According to rVV10, a nanosheet of monoclinic CuAsF5 (space group C2/c, no. 15) (2 layers) (remark: not the ground state) has an electron affinity of 7.62 eV.

According to DFT-HSE06, the (11-20) surface of BaSrPt (space group P3m1) (4.4 Å film) has an electron affinity of 2.30 eV.

According to DFT-HSE06, the (010) surface of HgZnSeTe (space group Pmn21) (8.7 Å film) (remark: doubtful: this k-mesh is coarse for a metal) has an electron affinity of 3.76 eV.

According to DFT-PBEsol, a rhombohedral Cd4SnS3Te2(11-20) slab (space group R3m, no. 160) (8.3 Å film) has an electron affinity of 3.89 eV.

At the r²SCAN+rVV10 level, a hexagonal lead monoselenide(10-10) slab (space group P6_3/mmc, no. 194) (14.6 Å film) shows an electron affinity of 4.25 eV. In experiments on PbSe (Fm-3m), the electron affinity is 4.2 eV.

At the DFT-HSE06 level, a monoclinic Nb2Te3(010) slab (space group P2_1/m, no. 11) (5.4 Å film) (remark: doubtful: this k-mesh is coarse for a metal) shows an electron affinity of 4.34 eV.

At the DFT-PBEsol level, an orthorhombic MgHgS2(010) slab (space group Pna2_1, no. 33) (12.2 Å film) shows an electron affinity of 4.34 eV.

According to DFT-HSE06, a rhombohedral Rb4SSe(11-20) slab (space group R-3m, no. 166) (5.5 Å film) has an electron affinity of 1.26 eV.